DFT results

* 4H-SiC in P6<sub>3</sub>mc, #186, F<sub>i</sub>–B<sub>C</sub> pair, 4H polytype, charge +1, Cs symmetry, atom: the defect's F, with 1 B and 1 Si as neighbours: r2SCAN meta-GGA angle at the fluorine atom between its bonds to B and Si 144 degrees